Calculated properties

[rev-vdW-DF2] pristine Mo(110) slab, band of the umbrella of CH3 bonded to C (one mode per cell) at the reacting site after the step EtSH → SEt* + H* (EtSH dissociates at a bond to H), A_cell = 1.1 nm² (remark: such values missed their lab check in r2SCAN+rVV10; the product may have lower forms): band position (harmonic approximation) = 1355 cm-1
[DFT-PBEsol] cubic nickel (Fm3̄m), atomic sulfur adsorbed on the (111) surface, stepped (557) face without reconstruction, close-packed A ledges with square microfacets, 12.0 Å terrace width, one S adatom per 7.3 Å of ledge, sitting in an hcp hollow halfway across the terrace and binding 3 terrace Ni atoms (remark: converged only to about 0.04 eV): WF shift vs. the pristine surface = 0.03 eV
[hybrid DFT (HSE06)] Si dangling bond (backed by three N) with added H near the interface of SiO2 on Si3N4 (model 2), in the amorphous Si₃N₄, 5.4 Å away from interface 1 (remark: one site in one model): net magnetic moment (spin only) in charge state 0 = 0.00 μB
[harmonic transition-state theory on r2SCAN+rVV10//rev-vdW-DF2] the reaction Al(iPr-amd)(C2H5)2* → Al(C2H5)2* + iPr-amd* on Al/Co-terminated CoAl(110), iPr-amd: N,N'-diisopropylacetamidinate (remark: the same calculation in rev-vdW-DF2 missed its lab check on barriers; the slab's lower magnetic state isn't used): log10(k_f/s⁻¹) at 200 °C = 12.5, log10(k_f/s⁻¹) at 300 °C = 12.6, log10(k_f/s⁻¹) at 400 °C = 12.7, log10 of the backward rate constant in site⁻¹ s⁻¹ at 300 °C and unit coverages = 7.1, common logarithm of the reaction probability per molecule striking the surface from the gas at 300 °C = 0.0
[r2SCAN-D4//ωB97X-D3(BJ)] production of NH₂⁻ plus SnF₂(NH₂) by dissociative attachment of a free electron to vapor-phase SnF₂(NH₂)₂ (remark: not checked against measurements): thermochemical threshold E_th(0 K) = 2.23 eV
[DD-PBE0] self-trapped holes (a peroxide at charge +2) in amorphous In-Ga-Zn oxide (In:Ga:Zn = 1:2:1), on atoms within a few Å of an O site at the top of the valence band, originally bonded to Zn at 1.89 Å, Zn at 1.92 Å, Zn at 1.94 Å (remark: a learned potential made the glass; not checked against measurements, and a related check on crystals missed; one site in one model; includes a lasting rearrangement of the glass): E_CBM - E(0/2+) = 2.51 eV, E(0/2+) - E_VBM = 1.37 eV
[DFT (r2SCAN)] a-InGaZnO (In:Ga:Zn = 2:1:2), O atom (neighbours In at 2.09 Å (which has 5 O), In at 2.12 Å (4 O), In at 2.23 Å (6 O), In at 2.47 Å (7 O); 2.52 Å from the defect) at an O vacancy (charge 0; the missing O was bonded to 3 In; nearest metals In at 1.8 Å, In at 1.9 Å, In at 2.5 Å, In at 3.2 Å and Zn at 3.5 Å) (remark: such values missed their lab check; a learned potential made the glass): ¹⁷O QCC (C_Q) = 2.49 MHz, asymmetry parameter η of the electric field gradient tensor = 0.05
[HSE06 on r2SCAN geometries] amorphous In-Zn oxide (In:Zn = 1:5), O atom (of a hydroxyl; neighbours Zn at 1.99 Å (which has 4 O), Zn at 2.00 Å (4 O), Zn at 2.08 Å (4 O); H at 0.977 Å; 0.98 Å from the defect) at interstitial H (charge +1; as a hydroxyl; nearest metals Zn at 2.5 Å, Zn at 2.5 Å, Zn at 2.5 Å, Zn at 2.6 Å and Zn at 2.7 Å) (remark: such values missed their lab check; a learned potential made the glass): ¹⁷O QCC (C_Q) = -5.69 MHz, asymmetry parameter η of the electric field gradient tensor = 0.22
[CCSD(T)//ωB97X-D3(BJ)] gas-phase DEA channel V(OH)₄ + e⁻ → V(OH)₃⁻ + OH (remark: not checked against measurements; some of this molecule's thresholds have a large triples correction): thermochemical threshold E_th(0 K) = 3.18 eV
[LAK on r2SCAN geometries] a-InGaZnO₄ model prepared by cooling at 270 K/ps, In atom (bonded to 6 O; 3.85 Å from the defect) at an O vacancy holding one H (charge -1; as H on metal; the missing O was bonded to 1 In and 3 Zn; nearest metals In at 1.6 Å, In at 1.8 Å, Zn at 2.0 Å, Zn at 3.6 Å and In at 3.9 Å) (remark: such values missed their lab check, which had only other elements; a learned potential made the glass; metals trap two of the electrons, and in HSE06 such forms are almost never as stable as charge +1; includes a lasting rearrangement of the glass): ¹¹⁵In quadrupolar coupling constant C_Q = 160 MHz
[ωB97M-V//ωB97X-D3(BJ)] the gas-phase dissociation PtCp(OH)⁺ → Pt(OH)⁺ + Cp (remark: not checked against measurements): energy change on dissociation at 0 K = 5.01 eV
[RPBE on rescaled rev-vdW-DF2 geometries] Pd(111) with one top-layer Pd atom replaced by Ti (remark: the same calculation in rev-vdW-DF2 missed its lab check on pure metals): Ti-for-Pd substitution energy vs. solid titanium and palladium = -2.60 eV, E_segr from a like site at 4.5 Å depth to this site (negative if exothermic) = 0.63 eV
[DFT-PBEsol] P21/c HfO₂ with 3.12% of the cations replaced by Ca, charge-balanced by O vacancies at 1.56% site concentration, epitaxially strained to the (001) plane of the polar phase at +3% biaxial strain, in its own lowest-energy orientation, single Hf₃₁CaO₆₃ SQS (remark: not checked against measurements): energy relative to the polar orthorhombic Pca2_1 film = -118.7 meV per formula unit
[DD-PBE0 on HSE06 geometries] cubic indium(III) oxide, titanium-oxygen pair (Ti_In–Oᵢ), charge 0, spin 1/2, on the In site with 6 O at a mean 2.19 Å, about C1 symmetry, nucleus: Ti with 7 O at 1.85 to 2.23 Å, part of the defect, 1.85 Å from the atom with the most spin (remark: transition-metal guests' couplings missed their lab check; this charge is never the stable one; the orbital term is left out, and may be large): anisotropic HFCC b(⁴⁷Ti) in A∥ = A_iso + 2b = -0.12 MHz
[hybrid DFT (HSE06)] amorphous In-Ga-Zn oxide (In:Ga:Zn = 3:2:1), O vacancy (charge +1; the missing O was bonded to 1 In and 2 Ga; nearest metals Ga at 1.8 Å, Ga at 2.1 Å, In at 2.6 Å, Ga at 3.3 Å and Zn at 3.6 Å) (remark: not checked against measurements; a learned potential made the glass; it may ionize in a larger cell): energy measured from the midpoint of the two neighbouring charge states' energies (never thermodynamically stable if positive) = 1.00 eV
[PBEsol ΔSCF on r2SCAN+rVV10 geometries] clean (100) surface of silicon with p(2×2) ordering of buckled dimers, O atom (bonded to C, and to Si of the surface; O-C 1.20 Å, O-surface Si 1.95 Å) of intact adsorbed W(CO)6, coverage 0.85 × 10¹⁴ cm⁻² (remark: its lab check passed, but had no case like this; at best metastable, as a reacted form is lower; less sure, as electrons probably drifted into a level that the hole pulls down): O 1s BE (vs. E_vac of the adsorbate-free surface, one-point calibration to experiment) = 538.66 eV